Formula	Space group	System	Method	Remark	Cross-section at the first peak of the Cl K edge by the Bethe-Salpeter equation [Mb]
HfTe<sub>4</sub>Cl<sub>6</sub>	No. 2	-	the Bethe-Salpeter equation for an X-ray absorption spectrum (on r2SCAN's bands)	at one of Cl's 3 sites	0.12
monoclinic TbMoO₄Cl	C2/m, #12	-	the Bethe-Salpeter equation for an X-ray absorption spectrum (on r2SCAN's bands)	-	0.16
Ba<sub>3</sub>PbCl<sub>4</sub>F<sub>4</sub>	No. 99	element: Cl, site: Cl2	the Bethe-Salpeter equation for an X-ray absorption spectrum (on r2SCAN's bands)	at one of Cl's 4 sites	0.30